First-principles data

## La₂Ir₃Ga (R3̄m, no. 166)
DFT (r2SCAN) results
net spin moment: 0.00 μ_B/atom

## Hg₃Te₂I₂ (C2, no. 5)
r²SCAN+rVV10 results
net spin moment: 0.00 μ_B/atom

## Ra₂IF₃ (P3̄m1, no. 164)
DFT (r2SCAN) results
net spin moment: 0.00 μ_B/atom

## KBaCePaO₆ (F4̄3m, no. 216)
r²SCAN+rVV10 results
net spin moment: 0.00 μ_B/atom

## Li₂Ra₂MoO₆ (R3̄m, no. 166)
DFT (r2SCAN) results
net spin moment: 0.00 μ_B/atom

## Hf₂Se (P6₃/mmc, no. 194)
DFT (r2SCAN) results
net spin moment: 0.00 μ_B/atom

## Ni₂AlSi (P2₁, no. 4)
DFT (r2SCAN) results
net spin moment: 0.00 μ_B/atom

## Sm₂MoSiO₈ (I4̄, no. 82)
DFT (r2SCAN) results
remark: 4f moments left out
net spin moment: 0.00 μ_B/atom

## Na₃TbCd₂Pb₂ (Fmm2, no. 42)
DFT (r2SCAN) results
remark: 4f moments left out
net spin moment: 0.00 μ_B/atom

## Lu₂PtZn (Fm3̄m, no. 225)
DFT (r2SCAN) results
net spin moment: 0.00 μ_B/atom

## Li₂SO₄ (I4/m, no. 87)
r²SCAN+rVV10 results
net spin moment: 0.00 μ_B/atom

## Ge₂ON₂ (Cmc2₁, no. 36)
DFT (r2SCAN) results
net spin moment: 0.00 μ_B/atom

## Ba (Im-3m)
DFT (r2SCAN) results
net spin moment: 0.00 μ_B/atom

## MgIr₂Pt (Imm2, no. 44)
DFT (r2SCAN) results
net spin moment: 0.00 μ_B/atom

## AuAlGeSe₄ (I4̄, no. 82)
r²SCAN+rVV10 results
net spin moment: 0.00 μ_B/atom

## K₂NbO₃(OH) (Cm, no. 8)
PBE0 results
net spin moment: 0.00 μ_B/atom